Computed values

| compound | symmetry | case | method | remark | result |
|---|---|---|---|---|---|
| Rb2SrCd2O4 | C2/m | lattice parameters set to Rb2BaCd2O4 values | r2SCAN | - | computed band gap 1.7 eV |
| CsRb3Br8 | Cm | - | PET-OMat-S+D3(BJ) (machine-learned potential) | - | formation energy -1.5 eV per atom |
| Mg4Zn4S5Se3 | R3m | - | optPBE-vdW | doubtful: it includes the strain energy of another functional's geometry | formation energy -1.2 eV per atom |
| Li2LaInO4 | I-42m | - | GAM | - | formation energy -2.0 eV per atom |
| InAlTeS2 | Cm | - | r2SCAN+rVV10 | - | electron effective mass 0.23 electron masses |
| CrHfAs2 | P-3m1 | - | PBEsol | - | density of states within about 0.4 eV of the Fermi level 0.479 states/eV per atom; largest spin moment on one atom 2.568 μB |
| Zn2CdO3 | Cmc21 | - | PBEsol | - | formation energy -1.3 eV per atom |
| CsKLi2ZrSe4 | P2 | -1% [100] uniaxial strain | r2SCAN | - | longest distance from K to its first shell of neighbours 4.493 Å; mean transverse strain 0.225 % |